DFT results

DFT-PBE predicts that NaCoMnO4 (space group Imma) has a magnetic moment per atom of 0.00 μ_B/atom.
DFT (r2SCAN) gives Ta4B5C (space group Cmcm) a density ρ of 13.17 g/cm3, an E_hull (compound itself excluded from the hull) of 29 meV per atom, a crystal binding energy relative to isolated atoms of 7.77 eV/atom and a density of states at the Fermi energy of 0.25 per eV per atom.